Simulation summary

| compound | case | theory | remark | result |
|---|---|---|---|---|
| Si(110) with a monolayer of H (one on each outermost Si atom) | etch step (*Si)Si(OH)3 + H2O2(g) → *Si(OH) + Si(OH)4(g) (H2O2 breaking the last Si-Si back bond; once the site has reacted with 2 H2O), cell area 1.25 nm² | rev-vdW-DF2//r2SCAN+rVV10 | not checked against measurements | adsorption energy before reaction (negative if bound) -0.53 eV |
| exchange reaction MoOF₄(g) + SiH₂I₂(g) → MoOF₃I(g) + SiH₂FI(g) | - | ωB97X-D3(BJ) | - | transition-state entropy at 298 K and 1 bar (relative to the separated reactants, singlet path) -176.0 J/(mol K); zero-point contribution to the transition-state enthalpy (relative to the separated reactants, singlet path) 2.0 kJ/mol |